Computed values

[hybrid DFT (HSE06)] a-InGaZnO4 at a low density of 5.24 g/cm³, O vacancy holding one H (charge 0; as H on metal; the missing O was bonded to 2 Ga and 1 Zn; nearest metals Ga at 2.1 Å, Ga at 2.5 Å, Zn at 2.7 Å, Ga at 3.4 Å and In at 3.4 Å) (remark: not checked against measurements; a learned potential made the glass): relative energy E_rel (zero at the mean of the two neighboring charge states, positive for a never-stable form) = 1.26 eV